Simulation summary

r2SCAN+rVV10 predicts that K2PtCl6-type (NH4)2ReBr6 has a maximum local spin magnetic moment μ_spin within a sphere of 1.96 μ_B.

r²SCAN predicts that TaNb4Mo5 (#123) has an average Bader volume of Ta of 15.6 Å3, an average Bader volume of Nb of 15.0 Å3 and an average Bader volume of Mo of 18.2 Å3.

HSE predicts that Na2Re3S6 (#15) has a calculated band gap of 2.3 eV.

r²SCAN gives BaAl2Ge2 (#139) a dNN(Al–Ge) of 2.67 Å and a dNN(Ba–Ge) of 3.50 Å.

r²SCAN gives Zr4GaC2Sb (P-6m2) a density of states at the Fermi energy including spin-orbit interaction of 0.39 per eV per atom.

r²SCAN predicts that PdAu2Zn4 (#65) has a volume per atom of 16 Å3/atom.

r2SCAN+rVV10 gives GaBr2 (R3c) an energy above hull (E_hull) of 24 meV/atom, a cohesive energy Ec of 2.81 eV atom⁻¹ and a density of 4.12 g/cm³. In experiments on GaBr2 (phase not stated), the density is 3.46 g/cm³.

r²SCAN gives Ce11Ni4In9 (#65) a volume per atom of 26 Å3/atom.

r²SCAN predicts that Cu2SeCl2 (#15) has an interband contribution to ε2 at 3 eV of 2.6 and an interband contribution to ε2 at 5 eV of 2.5.

r2SCAN shifted to the HSE06 gap predicts that CuScHfS4 (#74) has a refractive index along the a axis at 589 nm of 3.29, a refractive index nb at 589 nm of 3.27 and a nc(589 nm) of 3.26.

r2SCAN+rVV10 predicts that KHg2(SO3)Cl3 (#36) has an elastic tensor component C11 of 29.2 GPa, an elastic tensor component C12 of 10.9 GPa, an elastic tensor component C13 of 10.1 GPa, an elastic tensor component C22 of 32.6 GPa, an elastic tensor component C23 of 18.6 GPa and an elastic tensor component C33 of 31.8 GPa.

r²SCAN gives Mg2InGa8 (P4/mmm) (remark: metallic, and in good metals electrons carry most of the heat) a B/G of 3.91, a longitudinal speed of sound of 3.59 km s⁻¹, a transverse acoustic velocity of 1.57 km s⁻¹, a mean sound velocity vm of 1.77 km s⁻¹, a ΘD of 197 K and a minimum lattice thermal conductivity of 0.52 W/(m K).